PBEsol gives NaZrPO5 [C2/c] a mean atomic volume of 12.8 Å^3/atom.